First-principles data

compound, space group, system, method, remark, result
amorphous oxide with a metal composition of In:Ga:Zn = 2:1:1, -, O atom (of those within 4 Å) whose 1s level changes most at an O vacancy holding one H (charge -1; with two electrons trapped on metals), LAK ΔSCF on r²SCAN geometries, "not checked against measurements; a learned potential made the glass; without the cell's charged background, about 0.2 eV higher per unit of positive charge; most sites may ionize in a larger cell; some sites aren't minima in HSE06; some sites include a lasting rearrangement of the glass; most sites are probably less stable than at charge +1", "average O 1s binding energy shift of 34 sites with respect to the O average in the defect-free film -0.27 eV; minimum ΔE_B(O 1s) over 34 sites, referenced to the mean for O in the defect-free film -1.02 eV; highest O 1s core-level shift among 34 sites, relative to the mean O 1s binding energy of the defect-free film 0.58 eV; site-averaged oxygen 1s core-electron binding energy shift (ΔCEBE) for the 6 sites bonded to 2 indium and 1 gallium atoms, relative to the oxygen mean in the defect-free film -0.05 eV; site-averaged oxygen 1s core-electron binding energy shift (ΔCEBE) for the 3 sites bonded to 2 indium and 1 zinc atoms, relative to the oxygen mean in the defect-free film -0.83 eV; mean O 1s binding energy of the 5 sites bound to 3 In minus that of all O atoms in the defect-free film -0.75 eV"
amorphous oxide of Ga and Zn in the atomic ratio 1:2, -, "O atom (neighbours Ga at 1.83 Å (which has 4 O), Zn at 1.95 Å (4 O), Zn at 1.96 Å (4 O), Zn at 2.38 Å (4 O); 2.55 Å from the defect) at interstitial H (charge -1; as H on metal; nearest metals Zn at 1.7 Å, Zn at 1.8 Å, Zn at 1.9 Å, Zn at 2.6 Å and Zn at 3.3 Å)", HSE06 ΔSCF on r²SCAN geometries, "not checked against measurements; a learned potential made the glass; usually not the lowest form at this charge; without the cell's charged background, about 0.2 eV higher per unit of positive charge", O 1s binding energy relative to the average for oxygen in the defect-free film 0.25 eV
hexagonal lanthana, -, "V_O-Ge_La associate, charge +1, on the O site with 4 La at 2.37 to 2.45 Å, atom: O with 1 Ge at 1.92 Å and 3 La at 2.37 to 2.41 Å, 1.9 Å from the defect", PBEsol ΔSCF on r²SCAN geometries, such values missed their lab check, ΔE_B(O 1s) relative to the same site in the perfect lattice 0.63 eV; O 1s XPS chemical shift vs. the mean of all oxygen sites in the defect-free crystal 0.76 eV
amorphous HfO2 on amorphous InGaZn4O7, -, "O atom (bonded to 1 Ga at 1.89 Å, 2 Zn at 2.00 to 2.02 Å and 1 Hf at 2.32 Å; 2.8 Å from the defect's centre; 0.6 Å into the amorphous InGaZn4O7 from the interface) at an O vacancy with 2 N in place of 2 O beside it (charge 0; 1.1 Å into the amorphous InGaZn4O7 from the interface) in a stack", HSE06 ΔSCF, atoms' shifts narrowly missed their lab check; one small model of the interface; includes a wider rearrangement of the stack, O 1s CLS vs. the same atom with the defect absent -0.88 eV
amorphous oxide with a metal composition of In:Ga:Zn = 2:1:3, -, "O atom (neighbours Zn at 1.95 Å (which has 4 O), Zn at 1.98 Å (4 O), Zn at 1.98 Å (4 O), Zn at 2.04 Å (4 O)), defect-free, quenched sample 4", r²SCAN ΔSCF, not checked against measurements; a learned potential made the glass, O 1s binding energy relative to the average for oxygen in the defect-free film 0.17 eV
amorphous In-Ga-Zn oxide (In:Ga:Zn = 3:2:1), -, "O atom (neighbours Ga at 1.88 Å (which has 3 O), Zn at 1.93 Å (4 O), In at 2.14 Å (6 O); 2.49 Å from the defect) at an O vacancy holding one H (charge -1; as H on metal; the missing O was bonded to 2 In and 2 Ga; nearest metals Ga at 1.6 Å, In at 2.1 Å, Ga at 2.2 Å, In at 2.8 Å and Zn at 3.4 Å)", HSE06 ΔSCF on r²SCAN geometries, "not checked against measurements; a learned potential made the glass; it may ionize in a larger cell; metals trap two of the electrons, and in HSE06 such forms are almost never as stable as charge +1; without the cell's charged background, about 0.2 eV higher per unit of positive charge", O 1s binding energy relative to the average for oxygen in the defect-free film -0.60 eV
amorphous In-Ga-Zn oxide (In:Ga:Zn = 2:3:1), -, "O atom (neighbours Ga at 1.81 Å (which has 4 O), Ga at 1.85 Å (3 O), In at 2.24 Å (6 O); 3.26 Å from the defect) at an O vacancy (charge 0; the missing O was bonded to 1 In and 2 Ga; nearest metals Ga at 1.7 Å, Ga at 1.8 Å, In at 2.6 Å, In at 3.2 Å and Zn at 3.5 Å)", r²SCAN ΔSCF, not checked against measurements; a learned potential made the glass, O 1s binding energy relative to the average for oxygen in the defect-free film -0.25 eV
α-Al2O3, R-3c, "Ge on Al's site next to Zn on Al's site, charge 0, atom: O with 2 Al at 1.84 to 1.86 Å, 1 Ge at 1.91 Å and 1 Zn at 2.26 Å, 1.9 Å from the defect", PBEsol ΔSCF on r²SCAN geometries, such values missed their lab check, O 1s binding energy shift with respect to the pristine bulk -0.17 eV
amorphous oxide of Ga and Zn in the atomic ratio 1:5, -, "O atom (neighbours Ga at 1.88 Å (which has 4 O), Zn at 1.99 Å (4 O), Zn at 2.00 Å (4 O), Zn at 2.08 Å (5 O)), defect-free, quenched sample 5", r²SCAN ΔSCF, not checked against measurements; a learned potential made the glass, O 1s binding energy relative to the average for oxygen in the defect-free film 0.36 eV
amorphous InGaZnO4 (cooled at 270 K/ps), -, "O atom (neighbours Zn at 1.88 Å (which has 4 O), Zn at 1.97 Å (3 O), Zn at 1.98 Å (4 O), Zn at 2.05 Å (4 O); 2.69 Å from the defect) at an O vacancy holding one H (charge -1; as H on metal; the missing O was bonded to 1 In, 1 Ga and 2 Zn; nearest metals Ga at 1.7 Å, Zn at 1.9 Å, In at 2.1 Å, Zn at 2.2 Å and Zn at 3.4 Å)", LAK ΔSCF on r²SCAN geometries, "not checked against measurements; a learned potential made the glass; metals trap two of the electrons, and in HSE06 such forms are almost never as stable as charge +1; without the cell's charged background, about 0.2 eV higher per unit of positive charge", O 1s binding energy relative to the average for oxygen in the defect-free film -0.15 eV
amorphous oxide of In and Ga in the atomic ratio 2:1, -, "O atom (of a hydroxyl; neighbours In at 2.19 Å (which has 6 O), In at 2.34 Å (6 O), In at 2.49 Å (6 O); H at 0.979 Å; 0.98 Å from the defect) at interstitial H (charge +1; as a hydroxyl; nearest metals In at 2.5 Å, In at 2.7 Å, In at 2.7 Å, In at 2.8 Å and In at 2.9 Å)", LAK ΔSCF on r²SCAN geometries, "a learned potential made the glass; without the cell's charged background, about 0.2 eV higher per unit of positive charge", O 1s binding energy relative to the average for oxygen in the defect-free film 1.36 eV
orthorhombic Hf0.5Zr0.5O2(100) on amorphous SiO2, -, O atom (bonded to 3 Si at 1.69 to 1.78 Å; 4.2 Å from the defect's centre; 6.3 Å into the amorphous SiO2 from the other interface) at an O vacancy (charge +2; 3.0 Å into the amorphous SiO2 from the interface) in a stack, PBEsol ΔSCF on HSE06 geometries, atoms' shifts narrowly missed their lab check; one small model of the interface; the alloy is an ordered stand-in, "O 1s CLS vs. the same atom with the defect absent 3.16 eV; O 1s chemical shift due to initial-state effects, relative to the same atom in the defect-free system 3.45 eV; final-state component of the O 1s CLS vs. the same atom in the defect-free cell -0.29 eV"